First-principles data

Cp adsorbed on Mo(110) precovered with 11.4 O per nm² (lateral cell area: 1.75 nm²) was studied in rev-vdW-DF2 (remark: this method missed its lab check on clean surfaces; the layer has a lower arrangement that the search missed), where its ΔE_f [CH4(g)/H2(g) reference] equals 4.44 eV.